DFT results

When the band of the bend of OH bonded to Si (mixed with the Si-O stretch of OH bonded to Si; motion of the slab's own bonds; 5 modes per cell) at the reacting site after the step O-SiMe3* + BCl3 → O-BCl2* + SiMe3Cl (earlier: SiMe3(NMe2) binds at O-H and loses NMe2 as HNMe2) on hydroxylated α-cristobalite SiO2(101) (single silanols, 4.9 OH/nm²) (1.6 nm² surface cell) is calculated with rev-vdW-DF2 (remark: not checked against measurements; the product may have lower forms), the IR intensity per cell with the field normal to the surface is 380 km/mol.